DFT results

crystal, symmetry, theory, result
ZrNbSi, I4/mmm, r2SCAN, "electrons per atom (filled shells, Zr 4d) 3.1; band centre from the Fermi level (filled shells, Zr 4d) -1.84 eV; electrons per atom (filled shells, Nb 4d) 4.3; band centre from the Fermi level (filled shells, Nb 4d) -2.16 eV; electrons per atom (filled shells, Si 3p) 3.0; band centre from the Fermi level (filled shells, Si 3p) -2.86 eV"
Ba2 Co4 O11 Tb2, No. 3, r²SCAN+U, "electrons per atom (filled shells, O 2p) 5.1; band centre from the Fermi level (filled shells, O 2p) -3.09 eV"
C1 Fe2 Ge1 Pu1, No. 63, r2SCAN, "electrons per atom (filled shells, Pu 6d) 2.6; electrons per atom (filled shells, Pu 5f) 5.2; band centre from the Fermi level (filled shells, Pu 5f) -1.33 eV; electrons per atom (filled shells, Fe 3d) 6.7; band centre from the Fermi level (filled shells, Fe 3d) -2.73 eV; electrons per atom (filled shells, Ge 4s) 1.3"
Nb4MoFe, P4/mmm, r2SCAN, "electrons per atom (filled shells, Nb 4d) 4.2; band centre from the Fermi level (filled shells, Nb 4d) -2.08 eV; electrons per atom (filled shells, Mo 4d) 5.3; band centre from the Fermi level (filled shells, Mo 4d) -2.06 eV; electrons per atom (filled shells, Fe 3d) 6.7; band centre from the Fermi level (filled shells, Fe 3d) -2.23 eV"
Ge1 Se4 Ta1, No. 12, r²SCAN+rVV10, "electrons per atom (filled shells, Ge 4s) 1.6; band centre from the Fermi level (filled shells, Ge 4s) -8.13 eV; electrons per atom (filled shells, Ge 4p) 2.1; electrons per atom (filled shells, Ta 5d) 3.6; electrons per atom (filled shells, Se 4p) 4.4; band centre from the Fermi level (filled shells, Se 4p) -2.99 eV"
Fr2Cu2VTe4, C222, r²SCAN+rVV10, "electrons per atom (filled shells, Te 5p) 4.8; band centre from the Fermi level (filled shells, Te 5p) -2.83 eV"
difluorochlorine(III) hexafluoroarsenate, No. 15, r²SCAN+rVV10, "electrons per atom (filled shells, F 2p) 5.4; band centre from the valence band top (filled shells, F 2p) -2.50 eV"
Al4 Ge2 Y3, No. 12, r2SCAN, "electrons per atom (filled shells, Ge 4p) 3.1; band centre from the Fermi level (filled shells, Ge 4p) -3.46 eV"
Ag4 Bi3 Sn1 Sr2, No. 115, r²SCAN+rVV10, "electrons per atom (filled shells, Bi 6s) 1.8; band centre from the Fermi level (filled shells, Bi 6s) -11.14 eV; electrons per atom (filled shells, Bi 6p) 4.1; band centre from the Fermi level (filled shells, Bi 6p) -2.65 eV"
Y2Fe2RhIr2B4, Fmmm, r2SCAN, "electrons per atom (filled shells, Ir 5d) 7.8; band centre from the Fermi level (filled shells, Ir 5d) -4.33 eV; electrons per atom (filled shells, B 2p) 2.6; band centre from the Fermi level (filled shells, B 2p) -4.28 eV"
KGaCr2O8, C2/m, r2SCAN, "electrons per atom (filled shells, Cr 3d) 3.9; band centre from the valence band top (filled shells, Cr 3d) -3.65 eV; electrons per atom (filled shells, O 2p) 4.7; band centre from the valence band top (filled shells, O 2p) -2.15 eV"
Al2 Cu2 Mg1 Pd2 Ti1, No. 115, r2SCAN, "electrons per atom (filled shells, Ti 3d) 2.9; band centre from the Fermi level (filled shells, Ti 3d) -2.20 eV; electrons per atom (filled shells, Pd 4d) 9.3; band centre from the Fermi level (filled shells, Pd 4d) -3.99 eV; electrons per atom (filled shells, Cu 3d) 9.7; band centre from the Fermi level (filled shells, Cu 3d) -3.47 eV"